DFT results

We ran r²SCAN on Sc4Cu3Au in Pmmm and found that its states at the Fermi level is 0.64 per eV per atom.
We ran r²SCAN on Li2ScNpS4 in P2/m and found that its states at the Fermi level is 0.026 per eV per atom.
When TaNb2C3 in C2/m is calculated with r²SCAN, the states at the Fermi level is 0.31 per eV per atom.
We ran r²SCAN on Ta3Fe in P21/m and found that its states at the Fermi level is 0.60 per eV per atom.
We ran r²SCAN on Fe3Pt2 in I4/mmm and found that its states at the Fermi level is 0.55 per eV per atom.
When Ta2BC in Cmcm is calculated with r²SCAN, the states at the Fermi level is 0.32 per eV per atom.
When CaMg2Ga2 in C2/m is calculated with r²SCAN, the states at the Fermi level is 0.39 per eV per atom.
We ran r²SCAN+rVV10 on Hg6As2Br2Cl in P-1 and found that its states at the Fermi level is 0.10 per eV per atom.
When Mg2Au6Al in P42/mnm is calculated with r²SCAN, the states at the Fermi level is 0.20 per eV per atom.
We ran r²SCAN on SrScRh2 in P4/mmm and found that its states at the Fermi level is 0.45 per eV per atom.
We ran r²SCAN on Ni7AlSb2As2 in I4/mmm and found that its states at the Fermi level is 0.32 per eV per atom.
When Zr3TiO in Pm-3m is calculated with r²SCAN, the states at the Fermi level is 0.80 per eV per atom.
When La3YCo8P8 in P4/mmm is calculated with r²SCAN, the states at the Fermi level is 0.50 per eV per atom.
We ran r²SCAN on Zr2Pt4AlSi3 in P-4m2 and found that its states at the Fermi level is 0.26 per eV per atom.
When CaSbS3 in Pnma is calculated with r²SCAN, the states at the Fermi level is 0.21 per eV per atom.
We ran r²SCAN on Ba2NiIr3Sn4 in P-4m2 and found that its states at the Fermi level is 0.74 per eV per atom.